Simulation summary

Calculations on the reaction Al(CH3)2Cl* → Al(CH3)Cl* + CH3* on Al-terminated θ-CuAl2(001) precovered with 8.2 Cl per nm² (1.46 nm² cell) with optB88-vdW//rev-vdW-DF2 (remark: the same calculation in rev-vdW-DF2 missed its lab check on clean surfaces' barriers; the surface itself rearranges; the layer rearranges into a higher form than its reference, and a lower one may exist; only an estimate, as no saddle converged) yield an activation barrier from the adsorbed reactant of 2.03 eV and an energy of the transition state relative to the gas-phase reactant of 1.44 eV. Calculations on a C atom (in a molecule with no bond to the surface; bonded to 3 H and C) of intact adsorbed BuNH2 on hydroxyl-covered (0001) face of alpha-Al₂O₃ bearing 15.3 bridged OH groups per square nanometre (at a coverage of 0.73/nm²) with r²SCAN ΔSCF on r²SCAN+rVV10 geometries yield a core-level C 1s binding energy (from the vacuum level of the adsorbate-free surface, calibrated to one measured line) of 289.72 eV. With PBEsol on r²SCAN+rVV10 geometries, we obtain for a polar Pca2_1 Hf₀.₅Zr₀.₅O₂(111) slab between the (0001) faces of two ruthenium electrodes shorted together (6-cation-plane ordered-alloy film, hcp Ru electrodes strained to the film's in-plane lattice, abrupt monodomain model, P referenced to cubic fluorite, top electrode's interfacial plane replaced by Al, polarization directed away from the top interface) (remark: the same calculation in HSE06 missed its lab check) an electron barrier (interface that the polarization points away from) of 0.93 eV, an electron barrier (interface that the polarization points toward) of 1.74 eV, a hole barrier (interface that the polarization points away from) of 3.09 eV and a hole barrier (interface that the polarization points toward) of 2.28 eV. Calculations on a Ga-for-In substitution neighboring an Al-for-In substitution in bixbyite In₂O₃ (charge +1, spin 1/2, on the In site with 6 O at a mean 2.18 Å and the In site with 6 O at a mean 2.19 Å, about C1 symmetry, nucleus: In with 6 O at 2.12 to 2.35 Å, 2.35 Å from the atom with the most spin) with PBEsol on HSE06 geometries (remark: the isotropic part lacks core polarization) yield an isotropic ¹¹⁵In hyperfine coupling a of -44.8 MHz and an axial ¹¹⁵In hyperfine coupling b (A∥ = a + 2b) of -2.04 MHz. Calculations on Ir on Al's site in Al7BN8 (Cm) (an ordered alloy, on the 4b site with 4 N neighbours at a mean 1.90 Å) with r2SCAN yield a distance from the Ir atom to its nearest neighbour, N (charge +3) of 1.83 Å, a displacement of the Ir atom from the lattice site (charge +3) of 0.22 Å, a distance from the Ir atom to its nearest neighbour, N (charge +2) of 1.86 Å, a displacement of the Ir atom from the lattice site (charge +2) of 0.26 Å, a distance from the Ir atom to its nearest neighbour, N (charge +1) of 1.98 Å and a displacement of the Ir atom from the lattice site (charge +1) of 0.24 Å. With LAK with a full core hole on r²SCAN geometries, we obtain for an O atom (neighbours Ga at 1.83 Å (which has 4 O), Ga at 1.88 Å (4 O), Ga at 1.90 Å (4 O)) in amorphous gallium zinc oxide with an atomic Ga:Zn ratio of 1:1 (undefected host, quenched structure no. 6, broadening width 1 eV, energies corrected to reproduce the experimental peak in ZnO) (remark: such values missed their lab check; a learned potential made the glass) an onset of the O K-edge absorption (where the cross-section reaches 0.25 Mb) of 532.76 eV, a centroid of the O K-edge absorption (over 528 to 548 eV) of 539.08 eV, a peak energy of the O K-edge absorption (1st of 2 peaks) of 534.6 eV and a peak energy of the O K-edge absorption (2nd of 2 peaks) of 539.0 eV. Calculations on an S atom (in CH3S; bonded to C, and to 2 Hf of the surface; accepting an H bond from O) of reacted MeSH (split into CH3S (on Hf) and H (on O)) on clean monoclinic HfO₂(1̄11) surface (at a coverage of 0.76/nm²) with PBEsol ΔSCF on r²SCAN+rVV10 geometries (remark: not checked against measurements; other products may be lower) yield a core-level S 2p3/2 binding-energy shift (relative to S bonded to H and C in gaseous MeSH) of -2.58 eV. Calculations on the gas-phase ion-pair formation e⁻ + V(NtBu)I3 → VI3⁻ + NtBu⁺ (rearranged) + e⁻ with r²SCAN-D4//ωB97X-D3(BJ) (remark: not checked against measurements; the double hybrid and the other functionals disagree) yield a thermochemical threshold energy at 0 K of 7.11 eV.